Task: estimate the HSE06 with spin–orbit coupling result for yttrium carbide (Y4C7) (#14).
Answer: electron effective mass 0.25 electron masses

Task: estimate the DFT (r2SCAN) result for Ag2Mn2GeS6 (#12).
Answer: electron effective mass 0.76 electron masses

Q: What does r2SCAN+rVV10 give for C7H5N (#15)?
A: The electron effective mass is 2.90 electron masses.

Task: estimate the DFT (r2SCAN) result for TiP2O7 (#14).
Answer: electron effective mass 3.30 electron masses

Task: estimate the r2SCAN+rVV10 result for C2H4K2N2O5 (#14).
Answer: electron effective mass 11.00 electron masses

Q: What does r2SCAN+U give for lithium calcium uranium bromide (LiCaUBr6) (#163)?
A: The electron effective mass is 5.70 electron masses.

Task: estimate the r2SCAN+rVV10 result for Sn3(BF4)F5 (#14).
Answer: electron effective mass 2.10 electron masses

Q: What does r2SCAN+rVV10 give for rubidium silver plutonium telluride (RbAgPuTe3) (#63)?
A: The electron effective mass is 6.30 electron masses.